DFT results

| Crystal | Case | Method | Remark | Result |
|---|---|---|---|---|
| RuCl2(CO)3(a) → RuCl2(CO)2(a) + CO(a) on Ru(0001) precovered with 3.9 × 10¹⁴ C2H5/cm² | 1.02 nm² cell | harmonic transition-state theory on optB88-vdW//rev-vdW-DF2 | the same calculation in rev-vdW-DF2 missed its lab check on clean surfaces' barriers; may be too fast, as any rise to the separated fragments isn't counted | log10 of the forward rate constant in s⁻¹ (200 °C) 7.7; log10 of the forward rate constant in s⁻¹ (300 °C) 8.6; log10 of the forward rate constant in s⁻¹ (400 °C) 9.2; log10 of the reaction probability per collision from the gas (300 °C, if the layer doesn't block it) 0.0 |
| reaction Rh(acac)(cod)* → Rh(cyclo[CCH2CH2CHCHCH2CH2CH])(acac)* + H* on Rh(211) precovered with 7.9 NH per nm² | 1.78 nm² cell, acac: acetylacetonate, cod: 1,5-cyclooctadiene | harmonic transition-state theory on RPBE//rev-vdW-DF2 | the surface itself rearranges; the layer rearranges into a higher form than its reference, and a lower one may exist; may be too fast, as any rise to the separated fragments isn't counted; the reactant is unbound in this method, so this means little | log10 of the forward rate constant in s⁻¹ (200 °C) -7.8; log10 of the forward rate constant in s⁻¹ (300 °C) -4.2; log10 of the forward rate constant in s⁻¹ (400 °C) -1.7 |
| Ir(111) surface step N2O(a) → N2(a) + O(a) (1.9 MeCp/nm² preadsorbed) | 1.61 nm² cell | harmonic transition-state theory on optB88-vdW//rev-vdW-DF2 | the same calculation in rev-vdW-DF2 missed its lab check on clean surfaces' barriers | log10 of the forward rate constant in s⁻¹ (200 °C) 13.0; log10 of the forward rate constant in s⁻¹ (300 °C) 13.1; log10 of the forward rate constant in s⁻¹ (400 °C) 13.1; log10 of the backward rate constant in s⁻¹ (300 °C, per site at unit coverages) -5.3; log10 of the reaction probability per collision from the gas (300 °C, if the layer doesn't block it) 0.0 |
| Al(C2H5)* → Al* + C2H5* on the Al/Ru-terminated RuAl(110) surface | - | harmonic transition-state theory on optB88-vdW//rev-vdW-DF2 | the same calculation in rev-vdW-DF2 missed its lab check on barriers | log10 of the forward rate constant in s⁻¹ (200 °C) 2.9; log10 of the forward rate constant in s⁻¹ (300 °C) 4.5; log10 of the forward rate constant in s⁻¹ (400 °C) 5.6; log10 of the backward rate constant in s⁻¹ (300 °C, per site at unit coverages) 8.0 |